{"formula": "CCHCHCHC adsorbate on the Si termination of TiSi(210) (axis convention b < c < a)", "xc": "optB88-vdW//rev-vdW-DF2", "remark": "the same calculation in rev-vdW-DF2 missed its lab check", "formation energy referenced to gas-phase CH4 and H2 [eV]": 5.87}
{"formula": "P substituting for Ru at the coincidence interface of RuAl(110) with Si-terminated 3C-SiC(111)", "case": "one solute atom per 1.64 nm², matched at 13:20 surface cells, rotated by 16.1°, SiC strained by 0.8% and -1.3%", "xc": "r²SCAN", "remark": "not checked against measurements; an idealized interface, with no sites tried inside the SiC; the host has moments that may be an artifact", "impurity segregation energy at the most favourable site with respect to a substitutional lattice site in bulk RuAl (negative = exothermic) [eV]": -0.91}
{"formula": "cubic SrTiO3", "case": "Co replacing Sr (Co_Sr)", "xc": "DD-RSH-CAM", "remark": "less sure for a partly filled d or f shell; this method missed its lab check", "E(0/-) - E_VBM [eV]": 3.97, "E_CBM - E(0/-) [eV]": 0.30}
{"formula": "a single Mo adatom on Ag(111) under 1.5% of biaxial tension", "xc": "RPBE", "remark": "the same calculation in r2SCAN+rVV10 missed its lab check on metal adatoms", "E_ads (vs. isolated atom, negative = bound) [eV]": -1.447}
{"formula": "aqueous conversion of [V(C3H2O4)(H2O)4]⁺ (octahedral, triplet, ligand bound by 2 carboxyl O) to [V(C3H3O4)(OH)(H2O)3]⁺ (octahedral, triplet, ligand bound by 2 carboxyl O, protonated at carboxyl O)", "case": "balanced by liquid water; ligand, in any protonation state: malonate", "xc": "r2SCAN-D4/SMD//B3LYP-D4 with no outer waters", "remark": "not checked against measurements", "standard Gibbs energy change at 25 °C [kJ/mol]": 9.6}
{"formula": "clean rutile TiO2(110) slab", "case": "ordered monolayer of the phosphonic acid C12H11O3P (R-PO(OH)2 → RPO3H* + H*, R = biphenyl-4-yl, H* on a surface anion), 3.49 molecules per nm², 2 per cell", "xc": "r2SCAN+rVV10 on rev-vdW-DF2 geometries", "remark": "not checked against measurements; sensitive to the slab's thickness; protons moved, so the layer isn't quite the equation's product", "reaction energy per molecule relative to the uncoated surface and gas-phase molecules (negative = favorable) [eV]": -3.27}
{"formula": "interstitial hydrogen near the interface between HfO2 and Si(001)", "case": "0.1 Å into the amorphous HfO2 from interface 2, the lower (001) face of Si against HfO2, bonded to 1 O at charge +1, bonded to 1 H at charge -1, Fermi level at the VBM of Si, against H2 molecules", "xc": "HISS", "remark": "one site in one model; its depth differs with its charge; not checked against measurements", "formation energy (q = +1) [eV]": -0.93}
{"formula": "clean β-Si3N4(0001) slab", "case": "N atom (bonded to 2 H and N, and to Si of the surface; donating 2 H bonds to N) of intact adsorbed N2H4, coverage 0.67 per nm²", "xc": "r2SCAN ΔSCF on r2SCAN+rVV10 geometries", "remark": "its lab check passed, but had no case like this; the surface is metastable, as it has a lower form", "N 1s binding energy (referenced to the vacuum level of the adsorbate-free surface, calibrated to one measured line) [eV]": 406.84, "ΔEB(N 1s) relative to the substrate line [eV]": 4.20, "initial-state part of BE(N 1s) − BE(substrate N 1s) [eV]": 3.33, "final-state component of the N 1s CLS (referenced to the substrate line) [eV]": 0.87}
{"formula": "MoP", "sg": "P-6m2", "case": "Li on Mo's site", "xc": "PBEsol on r2SCAN geometries", "remark": "not checked against measurements", "solution energy of Li relative to bulk Li and bulk Mo [eV]": 1.24}
{"formula": "2H-WSe2", "sg": "P63/mmc", "case": "N on Se's site, net spin 1 μB at charge 0 and 0 μB at charge -1", "xc": "DD-r2SCAN", "remark": "from an extrapolated curve; such barriers missed their lab check, and real ones can be far lower", "classical thermal barrier for hole capture from the 1D configuration-coordinate model, starting charge state -1 [eV]": 1.76}
{"formula": "SnS2-supported PtSSe layer (S-Pt-Se bottom to top) in AbC BcA registry", "case": "sites lettered from the bottom, anions in capitals, strained to a common lattice", "xc": "optB86b-vdW", "remark": "not checked against measurements", "out-of-plane potential difference (top minus bottom, in vacuum) [mV]": 667.9, "interlayer shear phonon frequency with the layers treated as rigid [1/cm]": 18.3, "wavenumber of the rigid-layer breathing mode [1/cm]": 32.4}
{"formula": "the gas-phase dissociation ScH(NEtMe)2⁺ (rearranged) → Sc(NEtMe)2⁺ (rearranged) + H", "xc": "ωB97M-V//ωB97X-D3(BJ)", "remark": "not checked against measurements", "E_diss at 0 K [eV]": 0.91}